{"formula": "zincblende gallium monoarsenide", "sg": "F4̄3m", "case": "Pt replacing Ga (PtGa), charge 0, spin 3/2, about Td symmetry, nucleus: As with 1 Pt at 2.44 Å and 3 Ga at 2.45 to 2.46 Å, 2.44 Å from the atom with the most spin, mean of 4 alike", "xc": "DD-PBE0 on HSE06 geometries", "remark": "the ground state is unsure; the isotropic part lacks core polarization", "isotropic ⁷⁵As hyperfine coupling a [MHz]": 54.1, "axial ⁷⁵As hyperfine coupling b (A∥ = a + 2b) [MHz]": 20.1}
{"formula": "hexagonal gallium mononitride", "case": "defect pair of Fe replacing Ga and As replacing N (FeGa–AsN), charge +1, spin 2, about C3v symmetry, nucleus: As with 1 Fe at 2.30 Å and 3 Ga at 2.32 Å, part of the defect, 2.3 Å from the atom with the most spin", "xc": "hybrid DFT (HSE06)", "remark": "may be spin-contaminated; the isotropic part lacks core polarization; in a test radical the isotropic part was over 25% off the all-electron value", "isotropic ⁷⁵As hyperfine coupling a [MHz]": 21.3, "axial ⁷⁵As hyperfine coupling b (A∥ = a + 2b) [MHz]": -27.2}